First-principles data

Calculations on ZrI4 (C2/c) (-1.5% biaxial strain in the (001) plane) with PBE+D3(BJ) yield a volume per atom of 38 Å3/atom.
With PBEsol, we obtain for Pt<sub>3</sub>PdGeSi<sub>3</sub> (Pm) a volume per atom of 15 Å3/atom.
With PET-OMAD-S+D3(BJ) (machine-learned potential), we obtain for YSc<sub>2</sub>InN<sub>4</sub> (I-4m2) a volume per atom of 12 Å3/atom.
Calculations on LaYAlGaO<sub>6</sub> (R3) (+3% isotropic strain within the (0001) plane) with SevenNet-0+D3(BJ) (machine-learned potential) yield a volume per atom of 12 Å3/atom.